Simulation summary

r2SCAN+rVV10 run on TiGeTe₄ in Cmc2₁ finished: shear modulus of elasticity = 21 GPa, modulus of elasticity = 50 GPa
r²SCAN run on BiTi₂O₆ in P3̄1m finished: shear modulus of elasticity = 84 GPa, modulus of elasticity = 217 GPa
r²SCAN run on theta-aluminium oxide finished: shear modulus of elasticity = 113 GPa, modulus of elasticity = 287 GPa; vs measured: Al2O3 (phase not stated): shear modulus = 148.2 GPa, Young's modulus = 380 GPa (whisker)
r²SCAN run on Cs2Mo3O10 in C2/c finished: shear modulus of elasticity = 8 GPa, modulus of elasticity = 22 GPa
r²SCAN run on ZrFe3Ge2 in P6/mmm finished: shear modulus of elasticity = 87 GPa, modulus of elasticity = 219 GPa
r²SCAN run on Hg₂BeTe₃ in Cmc2₁ finished: shear modulus of elasticity = 20 GPa, modulus of elasticity = 52 GPa
r²SCAN run on ScNbC₂ in R3̄m finished: shear modulus of elasticity = 175 GPa, modulus of elasticity = 421 GPa
r2SCAN+U+rVV10 run on LaNi₄Sb₃O₁₂ in P1 finished: shear modulus of elasticity = 69 GPa, modulus of elasticity = 176 GPa
r²SCAN run on Hf₃Ti₂Ge₃ in P6₃/mcm finished: shear modulus of elasticity = 90 GPa, modulus of elasticity = 224 GPa
r²SCAN run on Sc₂Mo₃Ge₄ in Pnma finished: shear modulus of elasticity = 92 GPa, modulus of elasticity = 233 GPa
r²SCAN run on HfZr₂N₄ in Pnma finished: shear modulus of elasticity = 122 GPa, modulus of elasticity = 309 GPa
r²SCAN run on Na2GdCl5 in Pnma finished: shear modulus of elasticity = 12 GPa, modulus of elasticity = 30 GPa
r²SCAN run on Zr3CTe in Cmcm finished: shear modulus of elasticity = 72 GPa, modulus of elasticity = 183 GPa
r2SCAN+rVV10 run on Bi₂Se₂S in Pnma finished: shear modulus of elasticity = 15 GPa, modulus of elasticity = 40 GPa
r²SCAN run on Ta3Nb2Re in Cmmm finished: shear modulus of elasticity = 64 GPa, modulus of elasticity = 174 GPa
r²SCAN run on Fe₄GeAs₃ in Pm finished: shear modulus of elasticity = 73 GPa, modulus of elasticity = 169 GPa
r2SCAN+rVV10 run on As₂TeSe₆ in C2/m finished: shear modulus of elasticity = 16 GPa, modulus of elasticity = 43 GPa
r2SCAN+D4 run on Bi₄SiSe₇ in P3̄m1 finished: shear modulus of elasticity = 21 GPa, modulus of elasticity = 53 GPa
r²SCAN run on BiMg₂O₄ in P222₁ finished: shear modulus of elasticity = 58 GPa, modulus of elasticity = 150 GPa
r²SCAN run on HgZnSiS₄ in I4̄ finished: shear modulus of elasticity = 21 GPa, modulus of elasticity = 54 GPa
r2SCAN+U run on Ca₁₂Fe₈Zr₇SnSi₄O₄₈ in P1̄ finished: shear modulus of elasticity = 65 GPa, modulus of elasticity = 166 GPa
r²SCAN run on Sr2InReO6 in P21/c finished: shear modulus of elasticity = 68 GPa, modulus of elasticity = 179 GPa
r2SCAN+rVV10 run on Ta₂Ni₃Ga in P6₃/mmc finished: shear modulus of elasticity = 99 GPa, modulus of elasticity = 259 GPa
r²SCAN run on TbScO3 in Pnma finished: shear modulus of elasticity = 90 GPa, modulus of elasticity = 232 GPa
r²SCAN run on LuScRh₂ in Fm3̄m finished: shear modulus of elasticity = 54 GPa, modulus of elasticity = 144 GPa
r²SCAN run on YPdAl in Pnma finished: shear modulus of elasticity = 33 GPa, modulus of elasticity = 89 GPa
r²SCAN run on Zn₂HfO₄ in P4₁22 finished: shear modulus of elasticity = 60 GPa, modulus of elasticity = 161 GPa
r²SCAN run on CuScSnS₃ in Cmc2₁ finished: shear modulus of elasticity = 32 GPa, modulus of elasticity = 77 GPa
PBEsol run on Zr5Ga2C3 in R-3m finished: shear modulus of elasticity = 103 GPa, modulus of elasticity = 250 GPa
r2SCAN+U run on CrSbF₁₀ in P2₁/c finished: shear modulus of elasticity = 7 GPa, modulus of elasticity = 16 GPa
r2SCAN+rVV10 run on Y₃BiS₆ in P2₁/m finished: shear modulus of elasticity = 41 GPa, modulus of elasticity = 105 GPa
r²SCAN run on Cd4ZnS5 in R3m finished: shear modulus of elasticity = 19 GPa, modulus of elasticity = 51 GPa